Computed values

| Formula | Case | Functional | Remark | Surface-normal component of the infrared intensity per cell [km/mol] |
|---|---|---|---|---|
| alpha-cristobalite SiO₂ (101) surface carrying 4.9 × 10¹⁴ single silanols/cm² | band of the O-H stretch of hydrogen-bonded OH bonded to Si (the 2nd highest in wavenumber of 3 such; one mode per cell) at the reacting site after the step O-SiMe3* + Sn(NMe2)4 → O-Sn(NMe2)3* + SiMe3(NMe2) (earlier: SiMe3(NMe2) binds at O-H and loses NMe2 as HNMe2), 1.6 nm² cell | PBEsol | not checked against measurements; the product may have lower forms | 560 |